First-principles data

crystal; space group; system; theory; remark; result
amorphous Ga2O3; -; O atom (bonded to 3 Ga at 1.87 to 1.92 Å), defect-free, quenched sample 4; HSE06 on r2SCAN geometries; "such values missed their lab check; a learned potential made the glass"; quadrupole coupling C_Q of ¹⁷O 5.41 MHz
BuSH adsorbed on amorphous SiO2 with 4.1 F per nm²; -; 0.69 intact molecules per nm²; r2SCAN+rVV10; "one small patch, and a learned potential made the glass; the surface is metastable, as it has a lower form"; "deformation energy of the surface 0.03 eV; deformation energy of the adsorbate 0.05 eV; interaction energy of the deformed adsorbate and surface -0.74 eV; nonlocal dispersion term of the adsorption energy -0.47 eV"
the gas-phase dissociative electron attachment e⁻ + CuCl(PH3) → CuCl⁻ + PH3; -; -; CCSD(T)//ωB97X-D3(BJ); not checked against measurements; thermochemical threshold energy at 0 K 0.52 eV
wurtzite Al0.75Sc0.25N:Si with 6.25% cation-site substitution and 2.08% of cation sites vacant for charge compensation; -; (0001) film, biaxial strain ε = -2%, one quasi-random cation arrangement in an Al32Sc12Si3N48 cell; PBEsol; the same calculation in HSE06 missed its lab check; theoretical band gap (counting any defect levels) 2.71 eV
gaseous SiCl3(OMe); -; name: trichloro(methoxy)silane; ωB97X-D3(BJ); -; zero-point energy 1.333 eV
adsorbate-free Mo(110); -; "surface Mo atom (bonded to 10 Mo, and to I of the adsorbate; level with the adsorbate-free surface's top heavy atom; one of 3 alike) beside reacted HI (split into I (on Mo) and H (on Mo)), coverage = 0.89/nm2"; r2SCAN+rVV10; other products may be lower; "shortest bond length Mo-Mo 2.67 Å; longest bond length Mo-Mo 3.19 Å; bond length Mo-I (to the adsorbate) 2.84 Å"
hydrolytic cleavage of the Si–O bond in aqueous Si(OH)3-OH; -; pure water, 3 explicit water molecules added, associative alternative to the lowest pathway identified; PBE0-D3(BJ)/SMD//B3LYP-D4; this method missed its lab check; Gibbs energy barrier at 25 °C (largest rise from the reactants or any minimum reached first) 88.0 kJ/mol
amorphous phase of In-Ga-Zn-O with 1:1:4 cation stoichiometry; -; "Zn atom (bonded to 4 O; 3.52 Å from the defect) at an O vacancy holding one H (charge +1; as H on metal; the missing O was bonded to 4 Zn; nearest metals Zn at 2.1 Å, Zn at 2.3 Å, Zn at 2.4 Å, Zn at 2.6 Å and Zn at 3.3 Å)"; r²SCAN; "not checked against measurements; a learned potential made the glass; includes a lasting rearrangement of the glass; without the cell's charged background, about 0.2 eV higher per unit of positive charge; with the core hole its sign may differ"; "initial-state Zn 1s binding-energy shift (relative to its element's mean in the defect-free film) 0.27 eV; initial-state Zn 1s binding-energy shift (relative to the same atom without the defect) 0.47 eV"
aqueous conversion of [Ag(NO3)(H2O)3] (distorted tetrahedral, singlet, ligand bound by 1 O) to [Ag(NO3)(H2O)2] (seesaw, singlet, ligand bound by 2 O); -; "balanced by liquid water; ligand, in any protonation state: nitrate"; r2SCAN-D4/SMD//B3LYP-D4 with no outer waters; not checked against measurements; standard Gibbs energy change at 25 °C -7.5 kJ/mol
cuprite (Cu2O); -; H interstitial defect (H(i)), most stable geometry for each charge state; HSE06; not checked against measurements; "relaxation volume (charge +1, Fermi level at the valence band top) 9.9 Å³; relaxation volume (charge +1, Fermi level at the conduction band bottom) 13.7 Å³; slope of the formation energy with tensile biaxial strain in the (001) plane (charge +1, Fermi level at the valence band top, minimum over orientations) -47 meV/%; slope of the formation energy with tensile biaxial strain in the (001) plane (charge +1, Fermi level at the valence band top, maximum over orientations) -8 meV/%; slope of the formation energy with tensile strain under uniaxial stress along [110] (charge +1, Fermi level at the valence band top, minimum over orientations) -18 meV/%; slope of the formation energy with tensile strain under uniaxial stress along [110] (charge +1, Fermi level at the valence band top, maximum over orientations) 1 meV/%"
isolated neutral Si–Re atom pair; -; lowest-lying state found, central collision (b = 0), energy in the centre-of-mass frame; scalar-relativistic CCSD(T); "not checked against measurements; lacks spin-orbit coupling, which matters here; less sure, as one determinant describes the pair poorly"; distance of closest approach (at 30 eV) 1.305 Å
interstitial H in a non-crystalline In-Ga-Zn mixed oxide (In:Ga:Zn = 1:3:6 by moles of metal); -; sample mean, EF at the conduction-band edge, referenced to ½H2; HISS; "a learned potential made the glass; the activation energy is too high, to judge by measurements"; lowest formation energy plus long-range migration barrier (charge +1) 0.87 eV
wurtzite AlN:Zr with 6.25% cation-site substitution and 2.08% of cation sites vacant for charge compensation; -; relaxed lattice parameters and positions (zero stress), one Al44Zr3N48 SQS, no configurational averaging; HSE06; -; "static permittivity perpendicular to c (at fixed strain) 8.29; static permittivity along c (at fixed strain) 11.67"
Fe(C3H4N2)2(H2O)4³⁺ (aq); -; "octahedral, sextet, ligand bound by 2 ring N, protonated at ring N ×2; ligand, in any protonation state: imidazole"; ωB97M-V/SMD//B3LYP-D4 with no outer waters; -; "Wiberg bond order from Fe to the ligand's ring N 0.34; lowest Wiberg bond order from Fe to water 0.20; highest Wiberg bond order from Fe to water 0.24"
amorphous InGaZnO4 of low density (5.24 g/cm³); -; "Ga atom (bonded to 4 O; 3.94 Å from the defect) at an O vacancy holding one H (charge -1; as H on metal; the missing O was bonded to 2 In and 2 Zn; nearest metals In at 1.5 Å, In at 2.1 Å, Zn at 2.5 Å, Zn at 2.6 Å and Ga at 3.9 Å)"; r²SCAN; "not checked against measurements; a learned potential made the glass; metals trap two of the electrons, and in HSE06 such forms are almost never as stable as charge +1; without the cell's charged background, about 0.2 eV higher per unit of positive charge; with the core hole its sign may differ"; "initial-state Ga 1s binding-energy shift (relative to its element's mean in the defect-free film) -0.03 eV; initial-state Ga 1s binding-energy shift (relative to the same atom without the defect) -0.10 eV"
(001)Si/Si4O5N2 structure; -; "interstitial H (charge +1; 1.0 Å into the Si from the interface; nearest its centre are H at 0.0 Å, Si at 1.6 Å and Si at 1.7 Å) in a stack"; PBEsol on HSE06 geometries; "atoms' shifts narrowly missed their lab check; one small model of the interface"; "initial-state Si 2p binding-energy shift caused by the defect (one atom 1.6 Å from the defect's centre) 0.99 eV; initial-state Si 2p binding-energy shift caused by the defect (one atom 1.7 Å from the defect's centre) 0.93 eV; initial-state O 1s binding-energy shift caused by the defect (one atom 2.5 Å from the defect's centre) 0.72 eV; initial-state O 1s binding-energy shift caused by the defect (one atom 2.6 Å from the defect's centre) 0.76 eV; initial-state Si 2p binding-energy shift caused by the defect (one atom 3.1 Å from the defect's centre, the lower in value of 2 sorts there) 0.42 eV; initial-state Si 2p binding-energy shift caused by the defect (one atom 3.1 Å from the defect's centre, the higher in value of 2 sorts there) 0.69 eV"
gas-phase reaction IrF3 → IrF2 + F; -; -; PBE0-D3(BJ); -; "Ir-F distance to the leaving ligand in the reactant 1.843 Å; total Wiberg-Mayer bond order to the leaving ligand 0.82; relaxed force constant of the bond that breaks 472 N/m; Bader charge on the leaving ligand in the reactant -0.50 e; electronic dissociation energy to unrelaxed fragments 321 kJ/mol"
the reaction CH3F* → CH3* + F* on Si-terminated C54-TiSi2(111); -; -; rev-vdW-DF2; not checked against measurements; reaction energy (each species adsorbed separately) -1.77 eV
gas-phase EI fragmentation GeHFCl2 + e⁻ → [GeHCl2]⁺ + F + 2e⁻; -; -; r2SCAN-D4//ωB97X-D3(BJ); not checked against measurements; thermochemical threshold energy at 0 K 13.47 eV
reaction Ni(iPr-dad)2* → Ni(iPr-dad)* + iPr-dad* on Ni/Si-terminated NiSi(111); -; iPr-dad: 1,4-diisopropyl-1,4-diazabutadiene; harmonic transition-state theory on optB88-vdW//rev-vdW-DF2; "the same calculation in rev-vdW-DF2 missed its lab check on barriers; the path may rise further; only an estimate, as no saddle converged"; "log10 of the forward rate constant in s⁻¹ (200 °C) 8.2; log10 of the forward rate constant in s⁻¹ (300 °C) 8.8; log10 of the forward rate constant in s⁻¹ (400 °C) 9.3; log10 of the reaction probability per collision from the gas (300 °C) 0.0"
single In atom on Se-deficient freestanding monolayer 1T-HfSe2, one Se atom removed from the top surface; -; adsorbed from above, 47-atom sheet supercell; r2SCAN+rVV10; the spin state depends on the k-mesh; "highest filled level relative to the vacuum (on the atom's side) -4.85 eV; lowest empty level relative to the vacuum (on the atom's side) -4.77 eV"
4H-SiC; P63mc; Ir interstitial defect (Ir(i)), total magnetization (μB): 1 for q = +2, 0 for q = +1, metastable minimum for q = +2; r²SCAN; one charge is never the lowest (negative U); "mass-weighted displacement ΔQ between the charge states (+2/+1) 1.59 amu^½ Å; largest displacement of an atom between the charge states (+2/+1) 0.10 Å"
amorphous phase of In-Ga-Zn-O with 1:2:1 cation stoichiometry; -; "O atom (bonded to 1 In and 2 Ga; 3.36 Å from the defect) at an O vacancy (charge 0; the missing O was bonded to 3 In and 1 Ga; nearest metals In at 1.3 Å, Ga at 2.0 Å, In at 2.4 Å, In at 2.5 Å and Zn at 3.1 Å)"; r²SCAN; "such values missed their lab check; a learned potential made the glass"; "quadrupole coupling C_Q of ¹⁷O 5.06 MHz; field-gradient asymmetry η 0.74"
clean tungsten (110) surface; -; "reaction Hf(MeCp)2Me(OMe) → Hf(MeCp)2(OMe)* + Me* (Hf(MeCp)2Me(OMe) = methoxo(methyl)bis(methylcyclopentadienyl)hafnium) at a full inhibitor layer of 3-hexyne (bound by hexyne → C6H9* + ½ H2; 3.4 per nm²), A = 1.48 nm² per cell"; optB88-vdW//r2SCAN+rVV10; not checked against measurements; "transition-state energy (relative to the separated reactants) 2.13 eV; activation barrier (from the adsorbed state) 3.05 eV; shift of the transition-state energy by the inhibitor (inhibited less uninhibited surface, each at its best site) 4.54 eV"
amorphous phase of In-Ga-Zn-O with 3:1:1 cation stoichiometry; -; "O atom (bonded to 2 In and 2 Ga; 2.50 Å from the defect) at an O vacancy holding one H (charge -1; as H on metal; the missing O was bonded to 3 In and 1 Ga; nearest metals Ga at 1.4 Å, In at 2.0 Å, In at 2.5 Å, In at 3.6 Å and Ga at 3.9 Å)"; r²SCAN; "such values missed their lab check; a learned potential made the glass; metals trap two of the electrons, and in HSE06 such forms are almost never as stable as charge +1"; "quadrupole coupling C_Q of ¹⁷O 2.31 MHz; field-gradient asymmetry η 0.47"
Si–Si bond scission by OH⁻ in water for the silicon model cluster SiH2(OH)–SiH2SiH3; -; associative pathway, 3 additional explicit waters, etchant concentration 1 mol/L; LC-ωPBE-D3(BJ)/SMD//B3LYP-D4; "this method missed its lab check; in ωB97M-V/SMD it lies below a neighboring minimum, so is no barrier from that side"; Gibbs energy of the second transition state relative to the separated reactants (Si-Si breaks, 25 °C) 31.8 kJ/mol
one Au atom on free-standing monolayer GaSe with one Se vacancy in the upper face; -; where it lands from above; r2SCAN+rVV10; this method missed its lab check; height above the sheet's mid-plane 2.16 Å
wet-etch step in which H3PO4 in water breaks the Ge-O bond of Ge(OH)3-OSiH3 (cluster model of the oxide formed on SiGe); -; associative pathway, 3 additional explicit waters, etchant concentration 1 mol/L; LC-ωPBE-D3(BJ)/SMD//B3LYP-D4; "this method missed its lab check; in ωB97M-V/SMD it lies below a neighboring minimum, so is no barrier from that side"; Gibbs energy of the third transition state relative to the separated reactants (Ge-O breaks, 25 °C) 39.2 kJ/mol
the gas-phase dissociation Si(O)Me → SiMe + O; -; -; PBE0-D3(BJ)//ωB97X-D3(BJ); not checked against measurements; bond dissociation energy at 0 K 6.00 eV
dmpd adsorbed on Ru(10-15); -; dmpd: 2,4-dimethylpentadienyl; RPBE//rev-vdW-DF2; the same calculation in rev-vdW-DF2 missed its lab check; formation energy (against CH4(g) and H2(g)) 5.78 eV
amorphous phase of In-Ga-Zn-O with 3:2:1 cation stoichiometry; -; "O atom (bonded to 3 In and 1 Ga; 3.19 Å from the defect) at an O vacancy (charge +2; the missing O was bonded to 2 In and 1 Ga; nearest metals In at 2.0 Å, In at 2.4 Å, Ga at 2.6 Å, Ga at 3.0 Å and Ga at 3.4 Å)"; HSE06 on r2SCAN geometries; "such values missed their lab check; a learned potential made the glass"; quadrupole coupling C_Q of ¹⁷O -4.15 MHz
alpha-Al2O3; R-3c; interstitial Al, charge -2, spin 1/2, about C3 symmetry, nucleus: Al with 3 O at 1.81 Å and 1 Al at 2.25 Å, 4.67 Å from the atom with the most spin; PBEsol on HSE06 geometries; "the state is in doubt; the isotropic part lacks core polarization"; "isotropic ²⁷Al hyperfine coupling a 29.3 MHz; axial ²⁷Al hyperfine coupling b (A∥ = a + 2b) 1.62 MHz"